DFT results

Q: What does ωB97M-V//ωB97X-D3(BJ) give for the gas-phase dissociation Ru(allyl)Br(CO)2 → Ru(allyl)Br(CO) + CO (remark: not checked against measurements)?
A: The bond dissociation energy (BDE) at 0 K is 1.13 eV.